Q: What does PET-OMat-S (machine-learned potential) give for Ce2N2Se (P-3m1, no. 164) ((0001) plane strained biaxially by -2%)?
A: The lowest optical phonon frequency at Γ (imaginary shown as negative) is 114.2 1/cm.

Q: What does optB88-vdW give for SrAg2Al (R-3m, no. 166)?
A: The lowest optical phonon frequency at Γ (imaginary shown as negative) is 85.44 1/cm.

Task: estimate the HISS result for CrB-type VB (-2.4% uniaxial strain parallel to [010]).
Answer: lowest optical phonon frequency at Γ (imaginary shown as negative) 238.8 1/cm

Task: estimate the LAK result for B1 BaTe ((110) plane strained biaxially by +3%).
Answer: lowest optical phonon frequency at Γ (imaginary shown as negative) 70.26 1/cm

Task: estimate the PET-OMat-S (machine-learned potential) result for TiIrRhPb (I-4m2, no. 119).
Answer: lowest optical phonon frequency at Γ (imaginary shown as negative) 95.41 1/cm

Task: estimate the GGA-PBEsol result for LaSH (P6_3/mmc, no. 194).
Answer: lowest optical phonon frequency at Γ (imaginary shown as negative) 100.1 1/cm

Q: What does r²SCAN give for ZrTaAu8 (Cmmm, no. 65)?
A: The lowest optical phonon frequency at Γ (imaginary shown as negative) is 52.91 1/cm.

Q: What does GGA-PBEsol give for RhNiMg2 (P4/mmm, no. 123)?
A: The lowest optical phonon frequency at Γ (imaginary shown as negative) is 87.95 1/cm.

Q: What does r²SCAN give for Pb3SiO6 (R-3, no. 148)?
A: The lowest optical phonon frequency at Γ (imaginary shown as negative) is 78.80 1/cm, the ⟨ε∞⟩ is 7.257 and the zero-frequency electronic refractive index (directional average) is 2.694.

Q: What does r²SCAN give for B2NP (P3m1) (+3% biaxial strain in the (10-10) plane, other dimensions held)?
A: The lowest optical phonon frequency at Γ (imaginary shown as negative) is 294.0 1/cm.

Task: estimate the vdW-DF-cx result for chalcopyrite CuBSe2.
Answer: lowest optical phonon frequency at Γ (imaginary shown as negative) 61.11 1/cm

Q: What does rVV10 give for BiRhCl6 (C2, no. 5)?
A: The lowest optical phonon frequency at Γ (imaginary shown as negative) is -35.70 1/cm.